DFT results

Calculations on the (010) surface plane of AgCuGeSe$_{3}$ (No. 8) (6.2 Å thin film) with PBE+D3 yield an ionization potential of 4.90 eV.

With LDA, we obtain for Cu3VSe3S (R3m) an E$_{f}$ of -0.52 eV per atom.

Calculations on Ga$_{3}$Al$_{2}$P$_{3}$As$_{2}$ (No. 8) with PBEsol yield a G$_{H}$ of 46.32 GPa, a polycrystalline Young's modulus (Hill) of 116.4 GPa, a Hill-averaged Poisson ratio of 0.256 and an estimated Vickers hardness (empirical correlation) of 6.994 GPa.

With PET-MAD-S 1.6 (machine-learned potential), we obtain for a neutral Sn-site vacancy in ordered Sn$_{0.25}$Ge$_{0.75}$ (No. 160) (Sn-rich environment, 28 atoms per supercell) a formation energy E$_{f}$ of 2.43 eV.

With r2SCAN+rVV10, we obtain for WMoSe4 (C2/m) a unit-cell edge length a of 26.88 Å, a lattice constant b of 3.308 Å, a length of lattice vector c of 5.731 Å, a D$_{calc}$ of 7.948 g/cc, a mean nearest-neighbor separation of 2.530 Å and a lattice parameter β (conventional cell) of 102.3 °.

With PBEsol, we obtain for the (001) surface plane of zirconium monosulfide (No. 129) (5.4 Å thin film) a density of states within about 0.2 eV of the Fermi energy of 0.626 states/eV per atom.

Calculations on N at the O position (3-fold site) in ScHO$_{2}$ (No. 36) (12.5% N substitution) with LDA yield a total magnetic moment per cell of 1 μB and a highest spin magnetic moment among all atomic sites of 0.725 μB.

With PBEsol, we obtain for YSc$_{7}$N$_{8}$ (No. 12) a density of states within about 0.4 eV of the Fermi energy of 0.040 states/eV per atom.

Calculations on the (10$\bar{1}$0) surface plane of TiReSi (No. 189) (19.5 Å thin film) with PBE yield a density of states within about 0.2 eV of the Fermi energy of 0.466 states/eV per atom.

Calculations on a two-dimensional structure of MoNbS$_{4}$ with PBE yield a work function of 6.03 eV.

Calculations on the (100) surface plane of Zr$_{2}$Ti$_{2}$NbN$_{5}$ (No. 12) (8.9 Å thin film) with r²SCAN yield a density of states within about 0.2 eV of the Fermi energy of 0.460 states/eV per atom.

Calculations on Cd$_{3}$ZnTe$_{3}$S (No. 160) with PBEsol (remark: doubtful) yield a one-third of the trace of the high-frequency dielectric tensor of 9.410 and a directionally averaged long-wavelength refractive index of 3.068.